First-principles data

Q: What does HSE06 give for L12 Fe3Pt (Pm-3m, cubic) (biaxial ε_∥ = -1.5%, (111) plane) (remark: doubtful: the cells may be in different spin or electronic states, so their differences needn't come from the stated change; without LO-TO splitting)?
A: The highest Γ-point phonon frequency is 249 cm^-1.

Q: What does r2SCAN give for CuIn4AlSe8 (P-42m) (remark: without LO-TO splitting)?
A: The highest Γ-point phonon frequency is 362 cm^-1.

Task: estimate the PBEsol result for AgAlSe2 (P3m1, trigonal) (+1.5% strain along [1-100], no Poisson relaxation) (remark: without LO-TO splitting).
Answer: highest Γ-point phonon frequency 354 cm^-1

Q: What does r2SCAN give for YAl2 (P6/mmm, hexagonal) (remark: without LO-TO splitting)?
A: The highest Γ-point phonon frequency is 362 cm^-1.

Task: estimate the HSE06 result for Ca2RuIrGaSi (Pmm2) (+4.5% shear strain between [010] and [100]) (remark: without LO-TO splitting).
Answer: highest Γ-point phonon frequency 370 cm^-1

Q: What does HSE06 give for TaNi2Al (Fm-3m, cubic) (biaxial ε_∥ = +0.5%, (001) plane) (remark: without LO-TO splitting)?
A: The highest Γ-point phonon frequency is 306 cm^-1.

Task: estimate the PET-OMat-S (machine-learned potential) result for Zr2RhP (Amm2, orthorhombic) (remark: without LO-TO splitting).
Answer: highest Γ-point phonon frequency 312 cm^-1

Task: estimate the PET-OMat-S+D3(BJ) (machine-learned potential) result for K2TlVSe4 (I-42m, tetragonal) (uniaxial strain ε = +2% along [001]) (remark: without LO-TO splitting).
Answer: highest Γ-point phonon frequency 368 cm^-1

Task: estimate the PET-OMat-S (machine-learned potential) result for Hf2Cr3Mn (R-3m, rhombohedral) (remark: without LO-TO splitting).
Answer: highest Γ-point phonon frequency 345 cm^-1

Q: What does HSE06 give for Rb2AuBr (Cmcm) (remark: without LO-TO splitting)?
A: The highest Γ-point phonon frequency is 104 cm^-1.

Q: What does HSE06 give for LaY2In3 (P4/mmm, tetragonal) (remark: without LO-TO splitting)?
A: The highest Γ-point phonon frequency is 146 cm^-1.

Q: What does HSE06 give for BaSrCa2Sb2O (I4mm, tetragonal) (biaxial ε_∥ = -3.6%, (001) plane) (remark: without LO-TO splitting)?
A: The highest Γ-point phonon frequency is 325 cm^-1.